We ran DFT-LDA on the 8-formula-unit SrTiO₃ perovskite supercell with 1 Bi substituted for Sr and 1 Sc for Ti (one quasi-random cell, stress-free, space group R3, pseudocubic axes a ≤ b ≤ c) (remark: not checked against measurements; omits the quantum motion that keeps real SrTiO3 non-polar; includes local shifts around the defects) and found that its average polar shift of Ti in the a direction is 0.071 Å, its avg. Ti polar shift ∥ b is 0.071 Å and its average polar shift of Ti in the c direction is 0.071 Å.

We ran r2SCAN+rVV10 on TiO₂ (anatase, 16 f.u.) with Ti partially replaced by 2 La and 1 W (energetically preferred among sampled configurations, mechanically free, P1 structure, axes a ≤ b of the anatase parent cell) (remark: not checked against measurements; includes local shifts around the defects) and found that its average polar shift of Ti in the a direction is 0.002 Å, its avg. Ti polar shift ∥ b is 0.013 Å and its average polar shift of Ti in the c direction is 0.010 Å.

We ran DFT-LDA on TiO₂:Zn,Ta (rutile, 1 Zn_Ti + 2 Ta_Ti in 16 f.u.) (space group Cm, lowest-energy configuration sampled, fully relaxed at zero pressure, a ≤ b in the parent rutile frame) (remark: not checked against measurements; the rutile cell can't hold a distortion that may lower it; functionals disagree on how polar it is; undoped rutile TiO2 comes out much too soft; includes local shifts around the defects) and found that its average polar shift of Ti in the a direction is 0.009 Å, its avg. Ti polar shift ∥ b is 0.009 Å and its average polar shift of Ti in the c direction is 0.004 Å.